With DFT (r2SCAN), we obtain for LaBiRuAlO6 in R3 (at 6 GPa) (remark: doubtful: two programs disagree under PBEsol) a shortest distance from Bi to its first shell of neighbours of 2.361 Å and a longest distance from Bi to its first shell of neighbours of 2.396 Å.